Calculated properties

Rb2Y2Se3S (P3m1)
functional: r2SCAN+rVV10
theoretical minimum direct band gap: 3.04 eV

BaW2O6 (C2/m, No. 12)
functional: r2SCAN+U
W magnetic moment: 0.45 Bohr magnetons

EuSnBr4 (R-3m, No. 166)
functional: r2SCAN+rVV10
average volume per atom: 34.6 A^3/atom

orthorhombic MoB
functional: r²SCAN
abs. cross section per particle volume (small sphere in water, 400–700 nm): 16 μm²/μm³
abs. cross section per particle volume (small sphere in water, 700–1350 nm): 3.5 μm²/μm³

Fe3Ge2O8 (P21/c)
functional: r2SCAN+U
effective DOS Nv (T = 300 K): 1.4e+21 cm^-3
separation of the two highest valence bands in the VBM spin channel: 0.00 eV
absolute energy difference between the majority- and minority-spin VBMs: 1.06 eV

TlAg2CoF8 (P2/m, No. 10)
functional: r2SCAN+U
mean Bader charge on thallium atoms: 1.90 e
mean Bader charge on silver atoms: 0.87 e
mean Bader charge on cobalt atoms: 1.94 e
mean Bader charge on fluorine atoms: -0.70 e

SrAu5Ge2 (Immm)
functional: r²SCAN
abs. cross section per particle volume (small sphere in water, 400–700 nm): 20 μm²/μm³
abs. cross section per particle volume (small sphere in water, 700–1350 nm): 5.9 μm²/μm³

Zr3CBiN (P-3m1)
functional: r²SCAN
ρλ product along the least favorable axis: 26.9 ×10⁻¹⁶ Ω m²

Y2Pd3P (Fmmm)
functional: r²SCAN
ε′(633 nm): -4.8
absorptive part ε2 of the complex permittivity for 633 nm light: 21

RbCu2F7 (C2/c, No. 15)
functional: r²SCAN
minimum Cu–F interatomic distance: 1.74 angstrom
minimum Rb–F interatomic distance: 2.84 angstrom

Yb2(C2O4)(HPO3)2·4H2O (P-1)
functional: HSE06
theoretical energy gap: 4.67 eV

ScNiAl3 (P21/m, No. 11)
functional: r²SCAN
reflectance at 450 nm: 53 %
reflectance at 550 nm: 51 %
reflectance at 633 nm: 55 %
reflectance at 650 nm: 56 %

Ni3Cr10O18 (P-3, No. 147)
functional: r2SCAN+U
basal-plane hole effective mass: 14 m_e

Li3SmY2S6 (C2/m, No. 12)
functional: r2SCAN shifted to the HSE06 gap
remark: 4f levels left out
direct-transition absorption onset at α = 1 × 10⁴ cm⁻¹: 3.81 eV
theoretical onset energy in excess of the band gap Eg: 0.98 eV
direct-transition absorption onset at α = 10 × 10⁴ cm⁻¹: 3.88 eV
optical absorption coefficient for vertical transitions at a wavelength of 589 nm: 0.00 per μm
limiting efficiency of a 0.5-micrometre-thick solar cell based on the direct absorption spectrum: 0.2 %

Rb2TaSeCl5 (I4mm, No. 107)
functional: r2SCAN+rVV10
distance to the convex hull: 0.0 meV/atom
cohesion energy: 4.02 eV atom⁻¹
volumetric mass density: 4.00 g/cc
ΔEf with SOC: -1.876 eV atom⁻¹

Ni3In2Sn (P6/mmm, No. 191)
functional: r²SCAN
shear modulus: 53.2 GPa
Young's modulus (Y): 139 GPa
lateral contraction ratio ν: 0.31
volumetric mass density: 8.55 g/cc
inverse volume compressibility: 121 GPa
universal anisotropy index A^U: 0.25